DFT results

Crystal & Case & Theory & Remark & net spin polarization N↑ − N↓ in charge state +1 [μ_B] & d(Si–Si), shortest across the vacancy in the +1 charge state [angstrom] & Highest Hirshfeld atomic spin density, on Si, q = +1 [μ_B] \\
\hline
a C vacancy near the interface of SiO2 on 4H-SiC(1-100) & 2.0 Å into the 4H-SiC from interface 1, at a site bonded to 4 Si & HSE06 & one site in one model; the defect moves or rebonds away from this site & 1 & 3.10 & 0.48 \\